At the DFT (r2SCAN) level, ScCu4Zn2Al [R-3m] shows a real relative permittivity (n² − k²) at 633 nm of -8.2 and an imaginary dielectric function ε$_2$(633 nm) of 16.

According to r2SCAN+rVV10, TlAgTeBr6 [P312] has an occupied Te 5s band center relative to the valence band maximum of -11.50 eV, an electron occupation of the 5p subshell per tellurium atom of 2.8, an electron occupation of the 4p subshell per bromine atom of 5.3 and an occupied Br 4p band center relative to the valence band maximum of -2.31 eV.

According to DFT (r2SCAN), gamma-FeSi$_2$ has a ⟨μ$_{spin}$(Fe)⟩ including induced moments of 0.97 μ_B.

According to DFT (r2SCAN), Sn$_3$Ga$_2$Ba$_2$ [C2/m] has a mean imaginary dielectric constant ε₂ due to interband transitions at wavelengths of 800 to 2500 nm of 23.

According to DFT (r2SCAN), Ga$_2$RhSr [Pnma] has a V$_{zz}$ at the Ga nucleus of 9.51 ×10²¹ V/m², an electric field gradient asymmetry η at the gallium nucleus of 0.51, a magnitude of C$_Q$(Ga) of 39.3 MHz and a Ga NQR frequency ν$_{NQR}$ (highest line) of 20.5 MHz.

At the DFT (r2SCAN) level, Au6In2Si [R-3m] shows an imaginary dielectric function ε$_2$ (interband only) at 0.5 eV of 92, an imaginary dielectric function ε$_2$ (interband only) at 0.75 eV of 63, an imaginary dielectric function ε$_2$ (interband only) at 1 eV of 53, an imaginary dielectric function ε$_2$ (interband only) at 1.25 eV of 46, an imaginary dielectric function ε$_2$ (interband only) at 1.5 eV of 38 and an imaginary dielectric function ε$_2$ (interband only) at 2 eV of 19.

According to r2SCAN+rVV10, CdCsIBr$_2$ [P2$_1$/m] has an effective hole mass parallel to b of 3.7 m0, an out-of-plane hole effective mass (⊥ ab) of 4.4 m0 and an effective mass of holes in the a direction of 5.7 m0.

At the DFT (r2SCAN) level, Ag3IrBr2F6 [C2/m] shows a ⟨μ$_{spin}$(Ir)⟩ including induced moments of 1.9 μ_B.

At the DFT (r2SCAN) level, LaBN [Cmcm] shows a ρλ product along the least favorable axis of 43.7 ×10⁻¹⁶ Ω m².

At the DFT (r2SCAN) level, TlRb$_3$F$_6$ [I4/mmm] shows a r²SCAN bandgap excluding SOC of 3.73 eV.

According to r2SCAN+rVV10, HfMn$_2$Tl$_3$Se$_6$ [C2/m] has an electron occupation of the 4p subshell per selenium atom of 4.7 and a centroid of the occupied Se 4p PDOS (E$_F$ = 0) of -2.85 eV.

According to DFT (r2SCAN), CoSb$_3$ [Im$\bar{3}$] has a bandgap pressure coefficient α$_P$ of 35.4 meV/GPa, a computed change in band gap per unit volumetric strain of -3.26 eV, a computed dE_g^dir/d ln V of -3.26 eV and a K of 92.1 GPa. In the lab, CoSb3 (Im-3) shows a bulk modulus of 90 GPa (skutterudite, 298 K, 99% dense).

At the DFT (r2SCAN) level, CuBa$_2$NaO$_4$ [P4/mmm] shows a computed E$_{gap}$ of 0.91 eV.

According to DFT (r2SCAN), Sr2AuGe [P4/mmm] has an average Sr Bader charge of 1.36 e, an average Au Bader charge of -1.21 e and an average Ge Bader charge of -1.50 e.

At the r2SCAN+rVV10 level, CsRuS2 [C2/m] shows an electron effective mass along c of 1.6 m0, a m$_e$*[010] of 5.3 m0 and a conduction-band effective mass along the bc-plane normal of 18 m0.

At the DFT (r2SCAN) level, Zn$_4$Ca$_3$Sr [P4/mmm] shows a Sr 4d partial density of states at the Fermi level per eV per Sr atom of 0.84, a Ca 3d partial density of states at the Fermi level per eV per Ca atom of 0.61 and a Zn 3d partial density of states at the Fermi level per eV per Zn atom of 0.005.

At the r2SCAN+U level, CoF$_3$ [P4/mbm] shows an E(VB) − E(VB−1) in the spin channel of the valence-band maximum of 0.00 eV.

At the r2SCAN+rVV10 level, CuBaSb$_2$ [P4/nmm] shows an imaginary dielectric function ε$_2$ (interband only) at 0.5 eV of 23, an imaginary dielectric function ε$_2$ (interband only) at 0.75 eV of 19, an imaginary dielectric function ε$_2$ (interband only) at 1 eV of 9.1, an imaginary dielectric function ε$_2$ (interband only) at 1.25 eV of 4.0, an imaginary dielectric function ε$_2$ (interband only) at 1.5 eV of 2.7 and an imaginary dielectric function ε$_2$ (interband only) at 2 eV of 3.4.

According to hybrid DFT (HSE06), W$_2$Rb$_3$Cl$_9$ [P6$_3$/mmc] has a computed minimum vertical gap between the valence and conduction bands of 3.18 eV.

According to r2SCAN with spin–orbit coupling, CsRbSeO3 [P-3m1] has a spin splitting of the valence band of 0.00 meV, a VB spin-splitting coefficient α of 0.00 eV Å, a spin splitting Δ$_{CB}$ of 0.00 meV and a conduction band spin splitting parameter α$_c$ of 0.00 eV Å.

According to DFT (r2SCAN), Ga$_3$CuNi$_4$ [P4/mmm] has an average Bader volume of Ni of 11.8 Å³, an average Bader volume of Cu of 11.2 Å³ and an average Bader volume of Ga of 11.6 Å³.

According to DFT (r2SCAN), InZn$_6$Cu$_6$ [Immm] has a real relative permittivity (n² − k²) at 633 nm of -31 and an imaginary dielectric function ε$_2$(633 nm) of 27.

According to hybrid DFT (HSE06), PaCs$_2$SI$_5$ [I4mm] has a computed minimum vertical gap between the valence and conduction bands of 2.94 eV, a computed energy gap including spin-orbit interaction of 2.53 eV and a computed lowest direct energy gap with spin–orbit effects of 2.61 eV.

At the DFT (r2SCAN) level, Rb4MgPu3O12 [Im-3m] shows a magnetic moment per atom of 0.30 μB per atom.